Compound	Symmetry	System	Theory	Result
BeFeF<sub>5</sub>	C2/c	-	r2SCAN+U	volume per atom 12.0 Å³/atom
Ag<sub>2</sub>MgFe<sub>2</sub>S<sub>5</sub>	Cmc2<sub>1</sub>	anion: S	r2SCAN	hydrolysis energy (forming H<sub>2</sub>S) -0.65 eV per H₂O